Simulation summary

When a Si vacancy with added 3 H near the interface of SiO2 on the polar faces of 4H-SiC (at a depth of 0.7 Å in 4H-SiC, measured from interface 1 between its Si face (0001) and SiO2) is calculated with r2SCAN meta-GGA (remark: one site in one model; one charge is only metastable; the passivant doesn't stay bonded at the defect; the defect moves or rebonds away from this site; includes a wider rearrangement of the stack; its rebonding leaves an atom further out short of a bond; its depth differs with its charge; the same calculation in HSE06 missed its lab check), the Et − Ev (+4/+1), 4H-SiC is -0.63 eV and the Et − Ev (+3/+1), 4H-SiC is -1.35 eV.